DFT results

| formula | space group | case | functional | remark | mean electron mass [m_e] |
|---|---|---|---|---|---|
| Pb2AuI7 | P-1 | - | PBEsol | doubtful | 0.49 |
| PdTeO3 | P21/m, no. 11 | - | mTASK | - | 0.65 |
| BaPbTi2O6 | Pmm2, no. 25 | - | PBEsol | - | 0.75 |
| AuInTe2 | Pccm, no. 49 | - | r²SCAN+D3(BJ) | - | 0.25 |
| IrI3 (iridium(III) iodide) | C2/m, no. 12 | - | HSE06 | doubtful | 1.08 |
| V2OH2F2 | C2/c | - | r²SCAN+rVV10 | doubtful | 4.43 |
| ScSeCl | Pmmn, no. 59 | ultrathin sheet, 3-layer slab | rVV10 | doubtful | 2.64 |
| CaBi2O6 | P-31m, no. 162 | - | PBEsol | - | 0.34 |
| CaCdV2O7 | C2, no. 5 | - | LDA | - | 1.85 |
| BaPbTiSnO6 | Pmmm, no. 47 | - | PBEsol | - | 0.39 |
| Ca4BiTe2Br | Cccm, no. 66 | - | HSE06 | doubtful | 0.33 |
| Cu2AgTaSSe3 | Cm, no. 8 | - | BEEF-vdW | - | 1.16 |